Simulation summary

Task: estimate the r2SCAN result for MgHgSn2O6 (space group R3).
Answer: cell volume per atom 12.3 Å^3/atom

Q: What does PBEsol give for Pt5W (space group No. 123)?
A: The heat of formation is -0.15 eV per atom.

Q: What does HSE06 give for U2Cs2O7 (space group No. 12) (+0.75% biaxial strain parallel to (001))?
A: The theoretical band-gap energy is 3.54 eV.

Task: estimate the HSE06 result for Co3PdSiGe3 (space group No. 8) (-2.4% biaxial strain parallel to (100)).
Answer: DOS near EF (about ±0.2 eV) 0.259 states/eV per atom, strain energy 11.39 meV per atom and average in-plane stress (tensile positive) -5.899 GPa

Q: What does r2SCAN give for Co4WNb5 (space group No. 123) (uniaxial strain ε = +1.5% along [001])?
A: The cell volume per atom is 14.7 Å^3/atom.

Q: What does PET-OMat-S (machine-learned potential) give for LiKRbP (space group No. 186) (remark: doubtful: it relaxed to a cell whose proportions differ from the given one's by over 8%)?
A: The cell volume per atom is 33.4 Å^3/atom.

Task: estimate the SCAN result for NbTiO4 (space group No. 119) (sheared by +4.5% between the [100] and [001] axes).
Answer: net spin moment 0.13 μB/atom

Q: What does SevenNet-0 (machine-learned potential) give for AlIrF6 (space group No. 148)?
A: The cell volume per atom is 12.3 Å^3/atom.